Calculated properties

[r2SCANh] La₂TeO₆ (P321): cell volume per atom = 15.4 Å³ per atom
[r2SCAN+rVV10] CsZr₁₈Si₁₈Te₁₈ (I4/mmm): compression modulus = 25 GPa
[HSE06 hybrid DFT] Tl₃InTiGeO₁₀ (P2₁/m): E_f = -1.44 eV atom⁻¹
[r2SCAN+U+rVV10] Mn₄H₁₇P₉O₂₃ (P1): mass density = 2.35 g/cm3, formation energy with respect to competing phases = 29 meV/atom
[r2SCAN meta-GGA] BaO (P6₃/mmc): compression modulus = 61 GPa; vs experiment: BaO (Fm-3m): bulk modulus = 74.06 GPa (298 K, isothermal)
[r2SCAN meta-GGA] La₂IrO₆ (P2₁/c): total magnetic moment per atom = 0.00 μB per atom
[r2SCAN+U+rVV10] Cu₂AuO₄ (C2/c): site magnetic moment (max.) = 0.55 μB, μ_0M_s = 0.00 T, FM stabilisation energy against the most favourable competing order = -24.2 meV per magnetic atom
[r2SCAN+rVV10] K₂ScSb₃Se₄ (R-3m): calculated direct gap Eg^dir = 0.77 eV
[HSE06 hybrid DFT] Cs2GeTeS2 (C2/m): calculated band gap = 1.69 eV
[r2SCAN+rVV10] Cd₁₄SiTe₁₆ (I-42m): cell volume per atom = 34.3 Å³ per atom
[r2SCAN meta-GGA] Sc₃Al₂N₂ (I4/mmm): G = 103 GPa, Young's modulus = 243 GPa
[r2SCAN meta-GGA] (0 1 2) Y₂Si₂O₇ surface (P2₁/m): surface energy σ = 1.22 J m-2
[r2SCAN meta-GGA] (3 1 -1) PbLa₈Ta₃O₂₁ surface (C2/m) (remark: perhaps lowered by a distortion): surface energy σ = 1.02 J m-2
[r2SCAN+rVV10] Ca₃Al₂As₄ (C2/c): E_f = -1.15 eV atom⁻¹
[r2SCAN meta-GGA] (0 0 1) NaLiCa₂Lu₂Si₂O₈F₄ surface (Fdd2) (remark: perhaps lowered by a distortion): surface energy σ = 1.33 J m-2
[r2SCAN meta-GGA] ZrPtGe (F-43m): mass density = 10.15 g/cm3, cohesive energy (E_coh) = 6.21 eV atom⁻¹